DFT results

- Zn₃CoS₄ (P4̄3m, No. 215): DFT-HSE06 calculated least direct gap 3.18 eV
- K₂NaAlGeS₅ (P1, No. 1): DFT-HSE06 calculated least direct gap 3.67 eV